First-principles data

Compound; Symmetry; System; Theory; Result
trigonal ScTaP2 (scandium tantalum phosphide); P-3m1; +1% biaxial strain in the (0001) plane; PET-MAD-S 1.6 (machine-learned potential); "E_strained − E_unstrained 2.343 meV per atom; average of the two in-plane principal stresses (tension taken as positive) 2.150 GPa"
C; -; 2D sheet, -2.4% biaxial strain in its plane; GFN1-xTB (tight binding); "E_strained − E_unstrained 48.49 meV per atom; mean in-plane 2D stress (positive = tensile) -13.13 N/m"
In2Te3; -; sheet, +2.25% biaxial strain in its plane; LDA; "E_strained − E_unstrained 7.757 meV per atom; mean in-plane 2D stress (positive = tensile) 1.778 N/m"
rhombohedral Zr5C2N3; R-3m; -1.5% biaxial strain in the (0001) plane; PET-MAD-S 1.6 (machine-learned potential); "E_strained − E_unstrained 7.887 meV per atom; average of the two in-plane principal stresses (tension taken as positive) -6.827 GPa"
wurtzite ZnSe; P6_3mc; -1.5% biaxial strain in the (0001) plane; Stillinger-Weber (force field); "E_strained − E_unstrained 3.525 meV per atom; average of the two in-plane principal stresses (tension taken as positive) -1.685 GPa"
tetragonal KLaTi2O6 (potassium lanthanum titanium oxide); P4/mmm; +1.5% biaxial strain in the (100) plane; PET-OMat-S (machine-learned potential); "E_strained − E_unstrained 5.647 meV per atom; average of the two in-plane principal stresses (tension taken as positive) 4.799 GPa"
monoclinic W-Mo compound WMo7; P2/m; +2.4% biaxial strain in the (100) plane, other dimensions held; PET-MAD-S 1.6 (machine-learned potential); "E_strained − E_unstrained 24.05 meV per atom; average of the two in-plane principal stresses (tension taken as positive) 10.05 GPa"
WCr3N4; P-6m2; -2.4% biaxial strain in the (11-20) plane, other dimensions held; SevenNet-0 (machine-learned potential); "E_strained − E_unstrained 21.93 meV per atom; average of the two in-plane principal stresses (tension taken as positive) -16.61 GPa"